- orthorhombic In<sub>2</sub>GaAlAs<sub>4</sub> (No. 38): GGA-PBEsol lowest optical-branch frequency at the BZ center (negative for an imaginary mode) 42.28 cm^-1, direction-averaged lattice contribution to the thermal conductivity at 300 K 16.40 W/mK, direction-averaged lattice contribution to the thermal conductivity at 300 K with every element isotopically pure 16.45 W/mK